Task: estimate the r2SCAN result for V2AlC MAX phase in P63/mmc, #194 (ε_biax = -0.5% in the (11-20) plane).
Answer: wavenumber of the lowest-lying optical phonon at the Brillouin zone centre (negative if imaginary) 113.4 cm-1

Task: estimate the PET-MAD-S 1.6 (machine-learned potential) result for monoclinic Y2AgF8 in C2/m, #12.
Answer: wavenumber of the lowest-lying optical phonon at the Brillouin zone centre (negative if imaginary) 62.08 cm-1

Task: estimate the PBEsol result for Ca4Pd4ZnHg in C2/m.
Answer: wavenumber of the lowest-lying optical phonon at the Brillouin zone centre (negative if imaginary) 45.04 cm-1

Q: What does HSE06 give for tetragonal Pt2Si (ε_biax = +1.2% in the (100) plane)?
A: The wavenumber of the lowest-lying optical phonon at the Brillouin zone centre (negative if imaginary) is 132.2 cm-1.